Simulation summary

gaseous Fe(iPr-fmd)3, iPr-fmd: N,N'-diisopropylformamidinato by PBE0-D3(BJ) (remark: a ground state's spin is unsure) → dipole moment 0.51 D, ε_HOMO -5.47 eV, calculated HOMO/LUMO gap, ΔEH-L 3.62 eV, E_ZPE 1705.0 kJ/mol, standard entropy S° at 298 K 909 J/(mol K), harmonic vibrational frequency of the most intense IR band 1639 cm-1
gaseous hmds, name: bis(trimethylsilyl)aminyl radical by ωB97X-D3(BJ) → carbon–hydrogen bond length 1.102 Å, shortest Si–C bond distance 1.868 Å, maximum bond length d_max(Si–C) 1.876 Å, silicon–nitrogen bond length 1.735 Å
an O vacancy in amorphous Ga2O3, 180-atom sample no. 1 by r²SCAN (remark: a learned potential made the glass; not checked against measurements) → mean relative energy of all O-site configurations, each locally relaxed only, vs. the lowest-energy structure found, charge +2 1.74 eV, σE over all O sites (q = +2, each only locally relaxed) 0.82 eV
Ir(111)-(2×2) with 0.25 ML of O in fcc sites, surface O atom (bonded to 2 Si of the adsorbate; 1.3 Å above the adsorbate-free surface's top heavy atom) beside reacted Si2H6 (split into HOSi (with O from the slab, on Ir), 4 × H (on Ir) and SiH (on Ir and O)), adsorption density 0.98 nm⁻² by r²SCAN ΔSCF on r²SCAN+rVV10 geometries (remark: its lab check passed, but had no case like this; other products may be lower) → oxygen 1s electron binding energy below the Fermi level after calibration against a single experimental peak 530.73 eV